Crystal; Space group; Theory; Remark; Mixing enthalpy with respect to Pm-3m Ca₃InO and Pm-3m Mg₃InO [meV atom⁻¹]
Ca₂MgInO; P4/mmm; mBEEF; doubtful: the cell and its end members may not have kept one structure; -15.01